| Crystal | System | Theory | Remark | ¹⁷O QCC (C_Q) [MHz] |
|---|---|---|---|---|
| amorphous InGaZnO4 of low density (5.24 g/cm³) | O atom (bonded to 1 In and 2 Ga; 2.79 Å from the defect) at interstitial H (charge -1; as H on metal; nearest metals Ga at 1.5 Å, Ga at 2.8 Å, Zn at 3.0 Å, Ga at 3.1 Å and Zn at 3.7 Å) | LAK on r2SCAN geometries | such values missed their lab check; a learned potential made the glass; usually not the lowest form at this charge; the sign means little, as η is near 1 | -4.49 |